Simulation summary

(OH + H)/Si0.5Ge0.5(100) (Si–OH and Ge–H on each dimer, alternate sides of the row), surface Ge atom (bonded to 2 Si and Ge, and to O of the adsorbate; 3.0 Å below the adsorbate-free surface's top heavy atom) beside reacted MoO2Cl2 (split into Cl2MoO (on Ge and H) and O (on Ge and Si)), coverage 0.82 per nm²; r2SCAN+rVV10 (remark: one random arrangement of the alloy; other products may be lower); shortest Ge-Si bond distance: 2.40 Å; largest bond length d(Ge–Si): 2.42 Å; d_Ge-Ge: 2.42 Å; substrate–adsorbate bond distance d(Ge–O): 1.93 Å